hexagonal Zr<sub>3</sub>Pd<sub>2</sub>CuGa<sub>3</sub> (space group P-62m, No. 189) by r2SCAN meta-GGA -> density 8.21 g/cm³, cohesive energy 4.85 eV/atom, states at Fermi level 0.538 per eV per atom
CaNbO3 (space group P-1) by HSE06 hybrid DFT -> theoretical band gap 1.89 eV